Simulation summary

vdW-DF-cx gives MnSiN2 (Pna21) (spins ferromagnetic) a largest atomic spin magnetic moment of 4.438 Bohr magnetons.
DFT-r2SCAN predicts that ordered Ta0.25Nb0.75As0.5P0.5 (Pmm2, No. 25) (-1.2% uniaxial strain along [001]) has a longest Ta–X distance (X = first-shell neighbor) of 2.606 Å and a mean lateral strain ε_lat of 0.317 %.
rev-vdW-DF2 predicts that MoSeTe (P63mc, No. 186) has a V/N of 22.8 Å³ per atom.
DFT-PBEsol predicts that Cs2AgAlF6 (Fm-3m, No. 225) has a bulk modulus K of 53 GPa.
PBE+U gives Ag2Mn2B2O7 (P-31c, No. 163) an E_f of -1.77 eV atom⁻¹.
DFT-PBEsol predicts that LaIn2Sn (P4/mmm) (+1.5% biaxial strain in the (110) plane) (remark: doubtful: the k-mesh, or the interpolation on it, may be too coarse) has a near-Fermi-level density of states (DOS, window half-width ≈ 0.2 eV) of 0.620 states/eV per atom and an average electron speed at the Fermi level of 4.827 10⁵ m/s.
MACE-MPA-0 (machine-learned potential) gives In2NP (P3m1, No. 156) (+1.6% uniaxial strain along [1-100]) an E_strained − E_unstrained of 1.428 meV per atom and a σ (uniaxial, tension positive) of 1.399 GPa.
PET-OMat-S (machine-learned potential) gives BaSr2Cl6 (P-6, No. 174) (-3% biaxial strain in the (0001) plane) an E_strained − E_unstrained of 10.57 meV per atom and an average in-plane normal stress (+ tensile, − compressive) of -2.126 GPa.